First-principles data

Cu2InAlTe4 (I-4) by HSE06 -> a-axis lattice constant 6.160 Å, c 12.27 Å, density ρ 5.559 g/cm^3, mean NN distance 2.635 Å, shortest interatomic contact 2.603 Å
La5SiTe4 (I4/m), Y_La defect (next to 2 Si and 4 Te), 1/20 substitution by PBEsol -> substitutional energy 0.35 eV
Ta5W4Pd (P4/mmm), Vac_W⁰ defect (8-fold site), supercell size: 40 atoms by r²SCAN+SOC -> density of states N(E) averaged over approximately EF ± 0.4 eV 0.791 states/eV per atom
PbAt2 (P63mc), ultrathin sheet, 1-layer by SCAN -> me* 0.20 m0
Hf3TiAl8 (R3m) by LDA -> density of states N(E) averaged over approximately EF ± 0.4 eV 0.421 states/eV per atom
Ti2MoPd (Fm-3m), (110) surface plane, 8.8 Å thick by PBEsol -> density of states N(E) averaged over approximately EF ± 0.2 eV 0.813 states/eV per atom
CuSbSe (Pmn21), (100) surface plane, 5.7 Å thick by r2SCAN -> specific surface energy 0.37 J/m²
VWRu (P4/nmm), (100) surface, 6.1 Å film by optB88-vdW -> work function 3.84 eV
Mg2Ge2Se2STe3 (Cm) by PBEsol -> volume per atom 25.3 Å3/atom
PtPd2Ni5Si4 (Pm), Ga_Si defect (next to 5 Ni, 2 Pd and 2 Pt), 1/8 substitution by vdW-DF-cx -> density of states N(E) averaged over approximately EF ± 0.4 eV 0.294 states/eV per atom
Y8Ti (I4/mmm) by r2SCAN -> volume per atom 31.0 Å3/atom
LiLa2FeO6 (R-3), Y_La defect, 1/8 substitution by HSE06 (remark: not the ground state) -> calculated largest energy gap near the Fermi level 2.654 eV, calculated E_gap (HOMO-LUMO) 2.654 eV, net spin magnetization integrated over the cell 12 Bohr magnetons, maximum atom-resolved spin moment 2.709 Bohr magnetons